First-principles data

harmonic transition-state theory on RPBE//rev-vdW-DF2 predicts that AlClI* → AlCl* + I* on the Al-terminated θ-CuAl2(001) surface (remark: the saddle has no imaginary mode on a rigid slab) has a log10 of the forward rate constant in s⁻¹ (200 °C) of 9.7, a log10 of the forward rate constant in s⁻¹ (300 °C) of 10.2, a log10 of the forward rate constant in s⁻¹ (400 °C) of 10.5 and a log10 of the backward rate constant in s⁻¹ (300 °C, per site at unit coverages) of 12.8.
r2SCAN gives an O atom (neighbours Ga at 1.85 Å (which has 4 O), Ga at 1.94 Å (6 O), Ga at 1.96 Å (5 O); 3.19 Å from the defect) at an O vacancy holding one H (charge +1; as H on metal; the missing O was bonded to 1 In and 3 Ga; nearest metals Ga at 2.0 Å, In at 2.3 Å, Ga at 2.4 Å, Ga at 2.9 Å and In at 3.6 Å) in amorphous indium gallium oxide with an atomic In:Ga ratio of 1:5 (remark: such values missed their lab check; a learned potential made the glass; the sign means little, as η is near 1) a quadrupole coupling C_Q of ¹⁷O of 4.33 MHz and a field-gradient asymmetry η of 0.94.
RPBE//rev-vdW-DF2 gives orthorhombic V2B3 (vanadium boride) (Cmcm, orthorhombic) (remark: not checked against measurements) a harmonic free energy of formation at 200 °C of -0.768 eV/atom, a harmonic free energy of formation at 300 °C of -0.763 eV/atom and a harmonic free energy of formation at 400 °C of -0.758 eV/atom.
CCSD(T)//ωB97X-D3(BJ) predicts that dissociative electron ionisation of an isolated OH molecule into O⁺, neutral H and 2 outgoing electrons (remark: not checked against measurements) has a thermochemical threshold energy at 0 K of 17.85 eV.
PBEsol at r2SCAN's lattice predicts that a complex of a H interstitial and a H interstitial in A-La2O3 (charge +2, at a 4-fold site of O, C1 but nearly Cs symmetry, local vibrational mode: the 2nd highest of 6, shared by the defect's H and H) has a harmonic wavenumber of 2843 cm-1.
LAK predicts that vacant O site in a stack of non-crystalline HfO2 between Ru(0001) contacts (mixed Hf/Ru site (3 Hf, 1 Ru), 2.2 Å from the electrode's outermost plane at interface 1, 10.5×10¹³ cm⁻²) (remark: one site in one model; includes a wider rearrangement of the stack; far spins add noise; not checked against measurements) has a formation energy at the electrode's Fermi level (against O2 molecules) of 3.82 eV, a scavenging energy to move this site's O into the electrode (negative if favourable) (between the electrode's inner atoms) of 4.91 eV and an energy to move this site's O to the nearer interface (negative if favourable) of 0.35 eV.
HSE06 on r2SCAN geometries predicts that a Zn atom (neighbours O at 1.91, 1.97, 2.04 and 2.41 Å; H at 1.81 Å; nearest metal Zn at 2.83 Å; 1.81 Å from the defect) at an O vacancy holding two H (charge +1; as two H on metals; the missing O was bonded to 1 In and 3 Zn; nearest metals In at 1.9 Å, Zn at 2.1 Å, Zn at 2.2 Å, Zn at 2.4 Å and In at 3.3 Å) in amorphous indium zinc oxide with an atomic In:Zn ratio of 1:3 (remark: a learned potential made the glass; the structure isn't a minimum in HSE06; this form is never the stable one in HSE06) has a net s spin on the atom (in its PAW sphere) of -0.014 electrons, a net p spin on the atom (in its PAW sphere) of 0.001 electrons and a net d spin on the atom (in its PAW sphere) of 0.055 electrons.
HSE06 on r2SCAN+rVV10 cells gives amorphous SiOₓ with x = 1.75 (remark: the glass is a bond-switching model) a computed gap with tail states of 5.78 eV.